According to r²SCAN+U+rVV10, Cl<sub>6</sub>Cs<sub>2</sub>Mo in Fm-3m, #225 has an average Bader charge of Cs of 0.88 e, an average Bader charge of Mo of 2.00 e and an average Bader charge of Cl of -0.63 e.
According to r²SCAN, CCo<sub>2</sub>Sn<sub>2</sub>Y<sub>2</sub> in C2/m, #12 has a volume of 19 A^3/atom.